Simulation summary

orthorhombic Ta-Nb-Mo compound TaNb₂Mo₃ (space group Cmmm, no. 65) / DFT (PBEsol) / electronic density of states near the Fermi level (within about 0.4 eV): 0.741 states/eV per atom
tetragonal Ru-Pt-Ni-Al compound RuPtNi₂Al₂ (space group P4mm, no. 99) / r2SCAN meta-GGA / electronic density of states near the Fermi level (within about 0.4 eV): 0.834 states/eV per atom
Cu15In4 (space group P4/mmm), Pb substituting for In (site 1 of 2), 12.5% Pb / DFT-LDA (remark: doubtful) / electronic density of states near the Fermi level (within about 0.4 eV): 0.335 states/eV per atom
trigonal strontium iridium oxide (SrIr₂O₆) (space group P3̄1m, no. 162), Fe at the Ir position, on 1 of 6 sublattice sites / MS0 / electronic density of states near the Fermi level (within about 0.4 eV): 0.463 states/eV per atom / spin polarization P close to the Fermi level: -9.52 % / total spin moment per cell: 5.041 μ_B / highest spin magnetic moment among all atomic sites: 1.565 μ_B
rhombohedral CHf₈N₄ (space group R3̄m, no. 166) / DFT (PBEsol) / electronic density of states near the Fermi level (within about 0.4 eV): 0.426 states/eV per atom
gamma-titanium aluminide (space group P4/mmm, no. 123), Fe at the Al position, dopant: Fe, 6.25% / OFR2 / electronic density of states near the Fermi level (within about 0.4 eV): 0.847 states/eV per atom
Sc2Zr2BiAs (space group I4mm), Pb substituting for Bi, 1 in 5 / SOGGA / electronic density of states near the Fermi level (within about 0.4 eV): 0.879 states/eV per atom
hexagonal calcium iridium oxide (Ca₅Ir₃O₁₂) (space group P6̄2m, no. 189), Mg at the Ca position (7-fold site), on 1 of 10 sublattice sites / rev-vdW-DF2 / electronic density of states near the Fermi level (within about 0.4 eV): 0.540 states/eV per atom
Fe7Ni (space group R-3m), neutral Fe vacancy (site 3 of 4), 32-atom cell / r2SCAN meta-GGA / electronic density of states near the Fermi level (within about 0.4 eV): 0.588 states/eV per atom / spin polarization P close to the Fermi level: -56.08 % / total spin moment per cell: 76.69 μ_B / highest spin magnetic moment among all atomic sites: 2.997 μ_B
2H-TaS2 (space group P63/mmc), Bi substituting for Ta, 5.56% Bi / r2SCAN meta-GGA (remark: doubtful: the cells may differ in a second way, such as a distortion that only some of them made, so their differences needn't come from the stated change) / electronic density of states near the Fermi level (within about 0.4 eV): 0.489 states/eV per atom
hexagonal Y-Pd-In compound Y₆PdIn₂ (space group P6̄2m, no. 189) / DFT (PBEsol) / electronic density of states near the Fermi level (within about 0.4 eV): 1.358 states/eV per atom
Ta3NbRu4 (space group P4/mmm), Ni substituting for Ru (site 1 of 4), 12.5% Ni / HSE06 hybrid DFT / electronic density of states near the Fermi level (within about 0.4 eV): 0.561 states/eV per atom
rhombohedral C₂Cr₃Hf₄N₅ (space group R3m, no. 160), Zr at the Hf position (site 3 of 4), dopant: Zr, 25% / DFT (PBEsol) / electronic density of states near the Fermi level (within about 0.4 eV): 0.398 states/eV per atom / spin polarization P close to the Fermi level: 20.94 % / total spin moment per cell: 5.52 μ_B / highest spin magnetic moment among all atomic sites: 1.899 μ_B
triclinic Al₂AsGa₂In₂N₃P₂ (space group P1, no. 1) / DFT-LDA / electronic density of states near the Fermi level (within about 0.4 eV): 0.129 states/eV per atom
SnSi4C2Ge3 (space group Cm), Bi substituting for Si (next to 2 C), 1 in 12 / HSE06 hybrid DFT / electronic density of states near the Fermi level (within about 0.4 eV): 0.122 states/eV per atom
tetragonal La-Ni-Sn compound La₂Ni₂Sn (space group P4/mbm, no. 127) / AM05 / electronic density of states near the Fermi level (within about 0.4 eV): 0.744 states/eV per atom